At the transition-state theory on rev-vdW-DF2//r2SCAN+rVV10 level, RuO4 adsorbed on a full inhibitor layer of 2,2,6,6-tetramethyl-3,5-heptanedione (enol) (bound by Hthd + OH* → C11H19O2* + H2O; 1.4 per nm²) on amorphous SiO2 with 4.1×10¹⁴ OH/cm² (A = 1.45 nm², P = 10 Pa) (remark: not checked against measurements; one patch of a glass that a learned potential made; the reference layer relaxed to a lower form; the slab has a lower form; with estimated vibrations) shows a common logarithm of the fraction of sites occupied by the intact molecule at equilibrium at 250 °C, disregarding reactions of -9.0.